First-principles data

Ca7Mg2N6 (C2/m) by LDA -> calculated maximum gap around the Fermi energy 1.241 eV, calculated energy gap between occupied and unoccupied states 1.241 eV
MgAg2Sn (P4/mmm), neutral Sn-on-Ag antisite, 32-atom cell, from the pure elements by TM (remark: doubtful: it includes the strain energy of another functional's geometry) -> formation enthalpy 0.34 eV
CaB4 (Pnma) by MACE-MPA-0 (machine-learned potential) -> arithmetic mean of the Voigt and Reuss shear moduli 102.5 GPa, VRH Young's modulus 249.6 GPa, ω_max(Γ) of the simulation cell 1003 cm^-1, isotropic Poisson ratio (VRH) 0.218, aggregate compressional wave velocity VP 10.01 km s⁻¹, shear sound speed (polycrystalline) 6.015 km s⁻¹
Nb3 Si2 (P4/mbm), strontium substitutional on niobium (Sr_{Nb}) (6-fold site), 1/18 substitution by GGA-PBEsol -> energy of substitution 3.00 eV
PdPtGe (P4/nmm), neutral He interstitial, 24-atom cell by r²SCAN -> largest displacement of a host atom 0.408 Å
Ni1 P1 Ta1(100) surface (Pnma), 12.1-Å-thick slab by r²SCAN+rVV10 -> E_vac − EF 5.05 eV
As2 In5 N2 P1 (Imm2) by r²SCAN -> cell volume per atom 21.9 Å^3/atom
Al5 Cu2 Ru3 (P2/m) by GGA-PBEsol -> calculated electronic band gap 0.00 eV
F6 Li2 Mg1 Mn1 (R3), cadmium substitutional on lithium (Cd_{Li}) (site 1 of 2), 1/8 substitution by WC (remark: doubtful: it includes the strain energy of another functional's geometry) -> energy of substitution 5.01 eV
zinc-blende CdS by rVV10 -> aggregate compressional wave velocity VP 4.090 km s⁻¹, shear sound speed (polycrystalline) 1.839 km s⁻¹, Debye temperature ΘD from the average sound velocity 208.5 K [measured: CdS (P63mc): longitudinal speed of sound 4.5 km/s (300 K), Debye temperature 215 K (from elastic constants, low-temperature limit, T = 0); CdS (hexagonal, point group 6mm, P63mc): transverse speed of sound 1800 m/s (single crystal, shear mode)]
Al6 Co1 Ge2(10-10) surface (P-62m), 11.5-Å-thick slab by HSE -> calculated electronic band gap 0.00 eV
Rh1 Ta2 Zr2(101) surface (I4/mmm), 13.0-Å-thick slab by r²SCAN-L (remark: doubtful: it includes the strain energy of another functional's geometry) -> surface energy per unit area 2.23 J m-2
Cu1 Pd3 Zn1(001) surface (Cmcm), 6.1-Å-thick slab by GGA-PBEsol -> calculated electronic band gap 0.00 eV
Al1 Mg3 Sc4 (P4/mmm), neutral magnesium vacancy (V_{Mg}) (14-fold site), vs. pure elements, 32 atoms/cell by vdW-DF2 -> formation enthalpy 1.54 eV
N2 O2 Pt1 (R-3m), gold substitutional on platinum (Au_{Pt}), 1/7 substitution by rVV10 (remark: doubtful: the cell isn't fully relaxed) -> energy of substitution 2.38 eV
C1 Cl1 O2 Pb1 (C2/m) by GW (G₀W₀@r²SCAN) -> calculated maximum gap around the Fermi energy 5.185 eV, calculated energy gap between occupied and unoccupied states 5.185 eV
Mn2FeGe (F-43m), (110) surface, 8.0 Å film by HSE (remark: doubtful) -> E_vac − EF 4.27 eV
K2NaInBr4 (P2/m), Ca substituting for Na, 1 in 4 by HSE -> calculated maximum gap around the Fermi energy 3.338 eV, calculated energy gap between occupied and unoccupied states 0.000 eV, total magnetization of the cell 1 μB, maximum site-projected spin moment 0.074 μB
Sb8 Te3 (C2/m), sulfur substitutional on tellurium (S_{Te}) (6-fold site), 1/9 substitution by optB86b-vdW (remark: doubtful: it includes the strain energy of another functional's geometry) -> energy of substitution -0.19 eV
ordered In2Al0.5Ga0.5PBi2 (C222) by r²SCAN -> cell volume per atom 31.8 Å^3/atom
InSb-IV (Cmcm), molybdenum substitutional on indium (Mo_{In}) (site 1 of 2), 1/12 substitution by vdW-DF2 (remark: doubtful: it includes the strain energy of another functional's geometry) -> energy of substitution 2.58 eV
TaMoN (P4/nmm), (110) surface, 10.8 Å film by MS-B86bl -> calculated electronic band gap 0.00 eV
ordered Hf0.75Zr0.25Co (R-3m), neutral cobalt on the zirconium site (Co_{Zr}), periodic cell with 32 atoms by r²SCAN+rVV10 -> N(E) within ~0.4 eV of EF 0.419 states/eV per atom, spin polarisation in the vicinity of the Fermi level 63.72 %, total magnetization of the cell 17.24 μB, maximum site-projected spin moment 2.149 μB
Cd2 Hg1 S1 Se2(100) surface (I-4m2), 4.3-Å-thick slab by LDA -> E_vac − E_CBM 4.27 eV